Formula & Symmetry & System & Functional & Remark & Orientationally averaged effective hole mass (harmonic average) [m0] & Strain energy per atom [meV/atom] \\
\hline
VNbO5 & No. 8 & -3.6% biaxial strain in the (001) plane & r2SCAN meta-GGA & doubtful & 1.906 & 32.41 \\